{"compound": "ordered MoS0.5Se1.5", "system": "ultrathin sheet, uniaxially strained by -3% along a shortest lattice vector", "method": "PBEsol", "remark": "doubtful", "CBM depth below vacuum [eV]": 3.7}
{"compound": "SbInSe2Te", "system": "ultrathin sheet, lattice fixed to that of SbGaSe2Te", "method": "PBEsol", "remark": "doubtful", "CBM depth below vacuum [eV]": 4.0}
{"compound": "ordered W0.5Mo0.5STe", "system": "ultrathin sheet, both in-plane lattice constants changed by +3%", "method": "r2SCAN", "CBM depth below vacuum [eV]": 4.3}
{"compound": "SnZrS2Se2", "system": "ultrathin sheet", "method": "r2SCAN", "CBM depth below vacuum [eV]": 6.2}
{"compound": "GeSb2S4", "system": "sheet", "method": "rev-vdW-DF2", "remark": "doubtful", "CBM depth below vacuum [eV]": 6.1}
{"compound": "Cu2WS4", "system": "sheet", "method": "PW91+U", "CBM depth below vacuum [eV]": 4.2}
{"compound": "LiBiCl4", "system": "ultrathin sheet", "method": "HSE06@PBE", "CBM depth below vacuum [eV]": 4.4}
{"compound": "Zr2SnPtSe8", "system": "ultrathin sheet", "method": "LDA", "CBM depth below vacuum [eV]": 5.3}
{"compound": "cadmium iodide (CdI2)", "system": "ultrathin sheet", "method": "r2SCAN", "CBM depth below vacuum [eV]": 3.4}
{"compound": "Sn2GeMgO4", "system": "sheet, +1.6% uniaxial strain along a shortest lattice vector", "method": "r2SCAN+rVV10", "remark": "doubtful", "CBM depth below vacuum [eV]": 2.1}
{"compound": "GST124 (GeSb2Te4)", "system": "ultrathin sheet, both in-plane lattice constants changed by -0.75%", "method": "PBEsol", "remark": "doubtful", "CBM depth below vacuum [eV]": 4.1}
{"compound": "HfZrSnSe6", "system": "ultrathin sheet, lattice fixed to that of HfZrTiSe6", "method": "HSE06", "CBM depth below vacuum [eV]": 5.4}
{"compound": "molybdenum disulfide (MoS2)", "system": "ultrathin sheet, εxx = +2%, other strain components zero, x ∥ shortest lattice vector", "method": "PBE+SOC", "CBM depth below vacuum [eV]": 4.5}
{"compound": "ordered Sn0.25Ge0.75Se", "system": "ultrathin sheet, both in-plane lattice constants changed by -0.8%", "method": "PBE", "remark": "doubtful", "CBM depth below vacuum [eV]": 3.4}
{"compound": "zirconium nitride chloride (ZrNCl)", "system": "ultrathin sheet, both in-plane lattice constants changed by +2.4%", "method": "revPBE", "CBM depth below vacuum [eV]": 4.9}
{"compound": "lead(II) oxide (PbO)", "system": "ultrathin sheet, both in-plane lattice constants changed by +0.5%", "method": "LDA", "CBM depth below vacuum [eV]": 2.4}
{"compound": "tin selenide (SnSe)", "system": "ultrathin sheet", "method": "rSCAN", "remark": "doubtful", "CBM depth below vacuum [eV]": 3.2}
{"compound": "HfSSe", "system": "ultrathin sheet", "method": "r2SCAN+rVV10", "remark": "doubtful", "CBM depth below vacuum [eV]": 5.0}
{"compound": "PbBi2Te4", "system": "ultrathin sheet", "method": "PW91", "CBM depth below vacuum [eV]": 4.5}
{"compound": "ordered Hf0.75Zr0.25SeTe", "system": "ultrathin sheet, both in-plane lattice constants changed by +3%", "method": "PBEsol", "remark": "doubtful", "CBM depth below vacuum [eV]": 4.8}
{"compound": "lead sulfide (PbS)", "system": "ultrathin sheet", "method": "PBE", "remark": "doubtful", "CBM depth below vacuum [eV]": 4.8}
{"compound": "NiPtO4", "system": "sheet, +1% biaxial strain in its plane", "method": "PBEsol", "CBM depth below vacuum [eV]": 6.7}
{"compound": "ZrSSe", "system": "ultrathin sheet", "method": "PW91", "CBM depth below vacuum [eV]": 5.4}
{"compound": "Mo3WSe8", "system": "sheet", "method": "revPBE", "CBM depth below vacuum [eV]": 4.9}